First-principles data

Crystal, Method, Remark, Energy change on exchange with a surface atom [eV]
W adatom on Ag(100), r2SCAN+rVV10, -, -0.967
isolated Co adatom on Cu(100) whose top layer contains Pt at a fraction of 1/4, r2SCAN+rVV10, the added element's arrangement is assumed, -0.183
single W adatom on W(110) with 25% of the surface-layer atoms replaced by Ir, r2SCAN+rVV10, the added element's arrangement is assumed, -1.067
"isolated Ir(ads) on biaxially strained Au(111) (ε = −3%, compressive)", r2SCAN+rVV10, functionals disagree on its spin, -2.071
Pt adatom on Ir(110), PBEsol, -, 0.459
Sn adatom on Mo(211), r2SCAN+rVV10, the slab's magnetism may be an artefact, 1.071
a single Co adatom on Ta(110) with Mo in a quarter of its top layer, r2SCAN+rVV10, functionals disagree on its spin; the added element's arrangement is assumed, 0.627